H abstraction from N2H4* by Me-amd* yielding NH2NH* and HMe-amd* on the (10-11) surface of ruthenium, HMe-amd: N,N'-dimethylacetamidine, Me-amd: N,N'-dimethylacetamidinate by RPBE//rev-vdW-DF2 (remark: not checked against measurements) => reaction energy (each species adsorbed separately) -0.35 eV